First-principles data

Formula & Symmetry & System & Functional & Result \\
\hline
VWSi4 & Cmmm & - & r2SCAN+rVV10 & density of states within about 0.2 eV of the Fermi energy 0.307 states/eV per atom \\
Zn₃PAs & Cmme & - & DFT-r2SCAN & density of states within about 0.2 eV of the Fermi energy 0.123 states/eV per atom \\
MoNbN₂ & P3̄m1 & at 10 GPa & DFT-PBEsol & density of states within about 0.2 eV of the Fermi energy 0.378 states/eV per atom; average electron speed at the Fermi level 6.324 10⁵ m/s \\
tantalum & Im3̄m & +1.6% [110] uniaxial strain & MS2 & density of states within about 0.2 eV of the Fermi energy 1.345 states/eV per atom; average electron speed at the Fermi level 5.893 10⁵ m/s \\